* β-Sn in I41/amd, tetragonal, substitutional Pb, 12.5% Pb: BLYP density of states N(E) averaged over approximately E_F ± 0.4 eV 0.589 states/eV per atom
* fluorite-type PtAl2 in Fm-3m, cubic, neutral Al on the Pt site, 24-atom cell: DFT (PBEsol) density of states N(E) averaged over approximately E_F ± 0.4 eV 0.364 states/eV per atom
* ZrPdTe4 in C2/m, monoclinic: DFT (PBEsol) density of states N(E) averaged over approximately E_F ± 0.4 eV 0.538 states/eV per atom, direction-averaged Drude plasma frequency 3.621 eV, direction-averaged ρλ 19.54 10⁻¹⁶ Ω m²
* PdS2 in Pbca, orthorhombic: DFT (PBEsol) density of states N(E) averaged over approximately E_F ± 0.4 eV 0.141 states/eV per atom
* PdGa5 in I4/mcm, tetragonal, Pb on the Ga site (2-fold site), 1 in 20: DFT (PBE) density of states N(E) averaged over approximately E_F ± 0.4 eV 0.258 states/eV per atom
* PtCuAl3 in P3m1, trigonal, neutral Pt-site vacancy, 30-atom cell: DFT (PBE) density of states N(E) averaged over approximately E_F ± 0.4 eV 0.226 states/eV per atom
* NbW3Se8 in Pmm2, orthorhombic, Mo on the W site (site 3 of 3), 1 in 6: PBE+D3(BJ) (remark: doubtful) density of states N(E) averaged over approximately E_F ± 0.4 eV 0.267 states/eV per atom
* NbWSSe3 in Pmm2, orthorhombic, vanadium on the Nb site (next to 4 S and 2 Se), 1 in 4: r2SCAN+rVV10 (remark: doubtful: the cells may differ in a second way, such as a distortion that only some of them made, so their differences needn't come from the stated change) density of states N(E) averaged over approximately E_F ± 0.4 eV 0.368 states/eV per atom